DFT results

Formula; Space group; Functional; Remark; Formation enthalpy [eV/atom]; observed
tetragonal Zr₃TiCo₄Si₄; I4mm; SevenNet-0 (machine-learned potential); -; -0.83; -
BaAl2As2; R-3m; HSE06 hybrid DFT; doubtful: it includes the strain energy of another functional's geometry; -0.78; -
rhombohedral NaGaIn₂Cl₆; R3̄; r2SCAN meta-GGA; -; -1.32; -
monoclinic Sc₆BiSb₂S₃; C2/m; r2SCAN meta-GGA; -; -1.53; -
tetragonal KAlSnO₄; I4̄; PBEsol+D3(BJ); -; -2.10; -
trigonal Zn₃Cd₃SeTe₅; P3m1; r2SCAN meta-GGA; -; -0.55; -
triclinic CoAgGaSe₂S; P1; DFT (PBEsol); not the ground state; -0.27; -
hexagonal La₂PdCuGe₂; P6̄m2; LAK; -; -0.83; -
tetragonal LaAgAu₂; I4/mmm; HSE06 hybrid DFT; -; -0.58; -
monoclinic Sr₆STeSe₄; C2/m; PET-MAD-S 1.6 (machine-learned potential); -; -2.35; -
Sc2Zr2CoNiZn2; I4mm; r2SCAN meta-GGA; -; -0.33; -
tetragonal TiIr₂Au; P4/mmm; HSE06 hybrid DFT; doubtful: it includes the strain energy of another functional's geometry; -0.51; -
triclinic AgAlGeSeS₃; P1; WC; -; -0.56; -
Sn2C; I-4m2; HSE06 hybrid DFT; -; 0.79; -
monoclinic BaSrO₈; C2; r2SCAN meta-GGA; -; -1.09; -
cubic ZrNiCuZn; F4̄3m; DFT (PBEsol); -; -0.31; -
orthorhombic Na₂SnGeTe₄; Fmm2; MACE-MPA-0 (machine-learned potential); -; -0.41; -
SrPdSi; P63/mmc; r2SCAN meta-GGA; -; -0.70; -
Sn4CGe3; Amm2; HSE06 hybrid DFT; -; 0.57; -
rhombohedral ErScO₂; R3̄m; SevenNet-l3i5 (machine-learned potential); -; -2.92; -
rhombohedral PbZn₄S₂Se₃; R3m; MACE-MPA-0 (machine-learned potential); -; -0.65; -
monoclinic Ag₂Au₂SnPbO₄; C2; BEEF-vdW; -; -0.62; -
cubic VRuP; F4̄3m; DFT (PBEsol); -; -0.53; -
trigonal RbAu₃Te₂; P3̄m1; PBEsol+D3(BJ); doubtful: it relaxed to a cell whose proportions differ from the given one's by over 8%; -0.19; -
rhombohedral Cs₃NbSeTe₃; R3m; r2SCAN meta-GGA; -; -1.12; -
Cu3Al; I4/mmm; r2SCAN-L; -; -0.18; Cu3Al (phase not stated): formation enthalpy = -16.8 kcal/mol (298 K)
tetragonal Ti₂As; P4/nmm; DFT (PBEsol); -; -0.91; -
tetragonal CaMgPd₂Zn; I4̄m2; r2SCAN+SOC; -; -0.58; -
gamma-trigermanium tetranitride; -; r2SCAN meta-GGA; doubtful; -0.06; Ge3N4 (phase not stated): formation enthalpy = -15.1 kcal/mol, or -0.0935 eV/atom (298 K)
hexagonal Rh₃Ni; P6̄m2; DFT-LDA; "not the ground state; doubtful"; 0.08; -
ilmenite-type sodium manganese trichloride; -; HSE06 hybrid DFT; -; -1.75; formation enthalpy = -214.5 kcal/mol, or -1.86 eV/atom (298 K, solution calorimetry)
orthorhombic TaCu; Pnma; r2SCAN meta-GGA; -; 0.18; -